Br5Rb2Sb in Pnma, (101) surface | r2SCAN+rVV10 | surface formation energy: 0.2 J m⁻²
O4RaSn3 in P-62c, (10-10) surface | r²SCAN | surface formation energy: 0.4 J m⁻²
Ga2SbSc5 in I4/mcm, (114) surface | r2SCAN+rVV10 | surface formation energy: 1.4 J m⁻²
InSn2Bi in I-42d, (211) surface | r2SCAN+rVV10 | surface formation energy: 0.6 J m⁻²
As2Ga2Sr in P2/m, (210) surface | r²SCAN | surface formation energy: 0.5 J m⁻²
GaMgNd in P-62m, (21-31) surface | r²SCAN | surface formation energy: 1.2 J m⁻²
Cu4La3Sb4 in Immm, (105) surface | r²SCAN (remark: perhaps lowered by a distortion) | surface formation energy: 0.7 J m⁻²
Y3Ni19B10 in C2/m, (11-1) surface, no spin | r²SCAN | surface formation energy: 2.1 J m⁻²
Nd3Pt2 in R-3, (10-11) surface | r2SCAN+rVV10 | surface formation energy: 1.1 J m⁻²
Zr4Sn2CN in Pmma, (011) surface | r²SCAN | surface formation energy: 1.4 J m⁻²
Au4Tm in I4/m, (121) surface | r²SCAN | surface formation energy: 1.1 J m⁻²
Cu2HgGeTe3S in Cm, (111) surface | r2SCAN+rVV10 | surface formation energy: 0.5 J m⁻²
Lu3Pt4 in R-3, (41-50) surface | r2SCAN+rVV10 | surface formation energy: 1.7 J m⁻²
GePdTi in Pnma, (111) surface | r²SCAN | surface formation energy: 1.9 J m⁻²